Calculated properties

InP(100) [F-43m] deposited on Mg2NF(001) [I4_1/amd] by r2SCAN+rVV10 with HSE06 band edges → VBM of the film relative to the substrate 0.982 eV, CBM of the film relative to the substrate -1.31 eV
Bi2Te3(0001) [R-3m] deposited on Si3N4(0001) [P6_3/m] by r2SCAN+rVV10 with HSE06 band edges → VBM of the film relative to the substrate -0.230 eV, CBM of the film relative to the substrate -5.76 eV